Computed values

CsBiNb2O7 in Pmc21; r²SCAN; ω_LO,max: 945 cm-1
Gd4Zr3O12 in P-1; PBEsol; ω_LO,max: 687 cm-1
Ba3AlS4Br in Pnma; r²SCAN and r²SCAN+rVV10; ω_LO,max: 517 cm-1
Ba3(BO3)2 in R-3c; r²SCAN; ω_LO,max: 1292 cm-1
CuInSiTe4 in I-4; r²SCAN and r²SCAN+rVV10; ω_LO,max: 360 cm-1
Ba6Ni7F26 in Immm; r²SCAN+U and HSE06 (remark: has imaginary modes); ω_LO,max: 512 cm-1
Al2SnO(BO3)2 in R32; r²SCAN; ω_LO,max: 1385 cm-1
Ti5O9 in P1; r²SCAN+U and HSE06; ω_LO,max: 815 cm-1
BaHfV2O8 in P-3m1; r²SCAN; ω_LO,max: 988 cm-1
Mg2Ga2S5 in P-3m1; r²SCAN and r²SCAN+rVV10; ω_LO,max: 472 cm-1
Ca7GeN6 in Pbcn; r²SCAN; ω_LO,max: 715 cm-1
Ti2O2F3 in Cc; r²SCAN+U and HSE06; ω_LO,max: 831 cm-1
Tl2ZrSe3 in P21/m; r²SCAN and r²SCAN+rVV10; ω_LO,max: 249 cm-1
MgTi2O2(PO4)2 in P21/c; r²SCAN; ω_LO,max: 1219 cm-1
LaScMoO6 in P312; r²SCAN; ω_LO,max: 737 cm-1
BaGdCuSe3 in Cmcm; r²SCAN+rVV10 and PBEsol; ω_LO,max: 212 cm-1
Cs2AgTaS4 in Fddd; r²SCAN and r²SCAN+rVV10; ω_LO,max: 421 cm-1
BiFe(BO3)2 in R-3; r²SCAN+U and HSE06; ω_LO,max: 1354 cm-1
demicheleite-(Cl) (BiSCl) in Pnma; r²SCAN and r²SCAN+rVV10; ω_LO,max: 310 cm-1
Mg30ZnNiO32 in P4/mmm; r²SCAN+U and HSE06; ω_LO,max: 714 cm-1
Li4Ba3As4 in Immm; r²SCAN; ω_LO,max: 387 cm-1
Sr5Al2As6 in Pbam; r²SCAN and r²SCAN+rVV10; ω_LO,max: 340 cm-1
CeVO3 (cerium(III) vanadium(III) oxide) in P21/c; r²SCAN+U and PBEsol+U; ω_LO,max: 649 cm-1
CuRuF6 in P-1; PBEsol+U; ω_LO,max: 695 cm-1